Calculated properties

Crystal	Symmetry	Theory	Theoretical widest gap near the Fermi level [eV]	Theoretical gap between filled and empty levels [eV]
Al₂PAs	P3m1, No. 156	PBE+D4	1.777	1.777
GeSi₂N₄	Pm, No. 6	HSE06@PBE	5.106	5.106